r²SCAN run on Ce2Mo2C3 (C2/m) finished: formation enthalpy = -0.36 eV per atom
r2SCAN+SOC run on ZnPtO3 (R-3), conduction-band electrons finished: 300 K Seebeck coefficient when doped to 1e+18 carriers per cubic centimeter = -677 uV/K, 300 K Seebeck coefficient when doped to 1e+19 carriers per cubic centimeter = -478 uV/K, 300 K Seebeck coefficient when doped to 1e+20 carriers per cubic centimeter = -282 uV/K, 300 K Seebeck coefficient when doped to 1e+21 carriers per cubic centimeter = -103 uV/K
r2SCAN+SOC run on Sb2SeS2 (Pnma), holes (remark: The undoped crystal's own electrons and holes change the coefficient by 10 μV/K or more up to 10¹⁸ per cm³ at 600 K and up to 10¹⁹ at 900 K, and the second set's often at heavier doping and lower temperature too. Those values, of which some even have their sign reversed, hang on the gap, and on giving electrons and holes the same relaxation time. r2SCAN usually makes a gap too narrow. HSE06 gives these bands a gap of 0.73 eV) finished: 600 K Seebeck coefficient when doped to 1e+18 carriers per cubic centimeter = 411 uV/K, 600 K Seebeck coefficient when doped to 1e+19 carriers per cubic centimeter = 308 uV/K, 600 K Seebeck coefficient when doped to 1e+20 carriers per cubic centimeter = 154 uV/K, 600 K Seebeck coefficient when doped to 1e+21 carriers per cubic centimeter = 78 uV/K
r2SCAN+SOC run on ThGeSe (I4/mmm) (remark: The undoped crystal's own electrons and holes change the coefficient by 10 μV/K or more up to 10²¹ per cm³ at 300 K, up to 10²¹ at 600 K and up to 10²¹ at 900 K, and the second set's often at heavier doping and lower temperature too. Those values hang on the overlap, and on giving electrons and holes the same relaxation time. r2SCAN can close a real gap) finished: relaxation-time-normalized electrical conductivity of the undoped crystal parallel to the a axis at 300 K = 310 ×10¹⁸ per Ω m s, relaxation-time-normalized electrical conductivity of the undoped crystal parallel to the a axis at 600 K = 320 ×10¹⁸ per Ω m s, relaxation-time-normalized electrical conductivity of the undoped crystal parallel to the a axis at 900 K = 360 ×10¹⁸ per Ω m s, intrinsic σ/τ along c at 300 K = 23 ×10¹⁸ per Ω m s, intrinsic σ/τ along c at 600 K = 22 ×10¹⁸ per Ω m s, intrinsic σ/τ along c at 900 K = 22 ×10¹⁸ per Ω m s